- PtPdSi4 (space group R-3m): hybrid DFT (HSE06) (remark: doubtful: it includes the strain energy of another functional's geometry) heat of formation -0.35 eV/atom
- Ni₃FeMn₈As₄ (space group No. 215): DFT-PBEsol heat of formation -0.06 eV/atom